First-principles data

[PBEsol0] Sn2PbGe2STe4 in P1 (remark: doubtful: it includes the strain energy of another functional's geometry): energy of mixing ΔE_mix (reference states: Sn2Ge3STe4 and Sn2Pb3STe4, both in space group Cm) = -1.060 meV atom⁻¹